Computed values

We ran vdW-DF-cx on a (001) film of NiCu (about 8 Å thick ({10-11} on the underlying hexagonal axes), with Co for the outermost Cu) and found that its total magnetic moment per atom is 0.72 Bohr magnetons per atom. When a (110)-cut slab of ordered NbW0.5Mo0.5 (ca. 9 Å thick, outermost molybdenum exchanged for copper) is calculated with r2SCAN, the density of states N(E) averaged over approximately EF ± 0.2 eV is 0.676 states/eV per atom. When a neutral vacant O site (next to 1 Hf and 2 Sn) in Hf1 O4 Sn1 in P-421m, #113 (24-atom supercell, elemental reference states) is calculated with r2SCAN, the defect formation energy is 4.82 eV. When the (10-11) surface of Fe3Ga2 in R-3m (13.5 Å film) is calculated with BLYP, the total magnetic moment per atom is 1.31 Bohr magnetons per atom. When the (11-20) surface plane of Sn2 Sr1 Te3 in P-3m1, #164 (slab thickness = 11.3 Å) is calculated with r2SCAN, the E_vac − E_CBM is 3.48 eV. We ran r2SCAN on O6 Ti2 W1 in P-31m, #162 and found that its density of states N(E) averaged over approximately EF ± 0.2 eV is 0.342 states/eV per atom, its degree of spin polarisation around EF is 90.70 % and its maximum spin magnetic moment on a single atom is 0.652 μ_B. When substitutional Ni on the Cu site (site 2 of 3) in Cu2 In1 O4 Sc1 in C2/m, #12 (1/8 substitution) is calculated with PBEsol, the computed energy gap between occupied and unoccupied states is 0.000 eV. We ran PBEsol on substitutional Sn on the Al site in Al1 Fe2 W1 in P4/mmm, #123 (1/8 substitution) and found that its ΔE_sub is 1.70 eV. We ran PBEsol+D3(BJ) on U2W in I4/mmm and found that its E_f is 0.25 eV per atom. We ran HSE06 on a (10-10)-cut slab of Pt2 Ru1 Sc3 (around 12 Å thick, {211} surface in the parent cubic setting, substitutional Pd on the outermost Pt sites) and found that its density of states N(E) averaged over approximately EF ± 0.2 eV is 0.416 states/eV per atom. When the (11-20) surface plane of Br6 Cs1 Mn1 Y1 in P312, #149 (slab thickness = 7.0 Å) is calculated with r2SCAN, the total magnetic moment per atom is 0.56 Bohr magnetons per atom. We ran HSE03 on a neutral vacant I site in I1 Pt1 Sr2 in P21/m, #11 (32 atoms/cell) and found that its density of states N(E) averaged over approximately EF ± 0.4 eV is 0.388 states/eV per atom. When a neutral vacant S site (2-fold site) in P1 S3 Tl1 in Immm, #71 (40 atoms/cell) is calculated with PBEsol, the computed largest spacing between adjacent energy levels near the Fermi level is 1.456 eV and the computed energy gap between occupied and unoccupied states is 1.456 eV. When LaIn3Bi2 in C2/c is calculated with WC (remark: doubtful: it includes the strain energy of another functional's geometry), the E_f is -0.32 eV per atom. We ran BLYP on Al substituting for Si in Ba2SiS4 in Ama2 (1 in 4) (remark: doubtful: it includes the strain energy of another functional's geometry) and found that its ΔE_sub is 0.15 eV. We ran PBEsol on PtZn7Ag in Fmm2 and found that its volume is 14.2 Å3/atom. When the (110) surface plane of Nb1 Ru4 Y3 in P4/mmm, #123 (slab thickness = 11.6 Å) is calculated with HSE06 (remark: doubtful: it includes the strain energy of another functional's geometry), the surface energy per unit area is 1.81 J/m^2. We ran PBEsol on the (10-10) surface of La3Pt2NiSn3 in P-62m (19.7 Å film) and found that its density of states N(E) averaged over approximately EF ± 0.2 eV is 0.436 states/eV per atom. When Fe3Co3Ni in R3m is calculated with MEAM (force field), the volume is 11.4 Å3/atom. When Sr2ZnAsBi in P-1 is calculated with r2SCAN, the computed largest spacing between adjacent energy levels near the Fermi level is 0.509 eV and the computed energy gap between occupied and unoccupied states is 0.509 eV. When a (100)-cut slab of Mo1 Ta4 (around 11 Å thick, {210} surface in the parent cubic setting, substitutional Nb on the outermost Ta sites) is calculated with HSE06, the computed band gap is 0.00 eV. We ran r2SCANh on substitutional Ga on the In site (site 3 of 3) in Al1 In6 P7 in C2, #5 (1/12 substitution) and found that its computed largest spacing between adjacent energy levels near the Fermi level is 1.929 eV and its computed energy gap between occupied and unoccupied states is 1.929 eV. When the (010) surface plane of Hg1 K2 Te2 in C2/m, #12 (slab thickness = 3.5 Å) is calculated with LDA, the E_vac − E_CBM is 3.06 eV. We ran SCAN+rVV10 on substitutional Se on the Ni site (site 2 of 3) in Ba6 Ni5 O15 in R32, #155 (1/5 substitution) and found that its total spin moment ms of the cell is 4 μ_B and its maximum spin magnetic moment on a single atom is 1.617 μ_B. We ran r2SCAN on a neutral vacant Al site (site 1 of 2) in Al3 Ba2 in P-1, #2 (30 atoms/cell) and found that its average outward movement of the atoms coordinating the defect site is -0.086 Å and its maximum displacement of a host atom from its unrelaxed position is 0.351 Å. When Cu2 Mo1 Ti3 in P4/mmm, #123 is calculated with PBEsol, the bulk modulus K is 152 GPa. When substitutional Ba on the Y site in β-yttrium pyrosilicate (1/6 substitution) is calculated with BLYP, the computed largest spacing between adjacent energy levels near the Fermi level is 4.959 eV and the computed energy gap between occupied and unoccupied states is 0.000 eV. When Co9 Mn1 V2 in P4/mmm, #123 is calculated with r2SCAN (remark: doubtful: it includes the strain energy of another functional's geometry), the E_f is 0.02 eV per atom. We ran r2SCAN+rVV10 on Ba1 Pt1 Si3 in I4mm, #107 and found that its density of states N(E) averaged over approximately EF ± 0.4 eV is 0.310 states/eV per atom. We ran PBEsol on substitutional In on the Al site (site 2 of 2) in D022 tantalum trialuminide in I4/mmm, #139 (1/27 substitution) and found that its density of states N(E) averaged over approximately EF ± 0.4 eV is 0.196 states/eV per atom. We ran PBEsol+DMFT on Ag1 Al5 Co1 Ru3 in Cm, #8 and found that its largest persistent d-electron local moment in the paramagnet is 1.748 μ_B and its max. d-shell μ_inst is 1.945 μ_B. We ran HSE12 on the (10-10) surface of YAuSi in P-62m (6.0 Å film) and found that its computed band gap is 0.00 eV.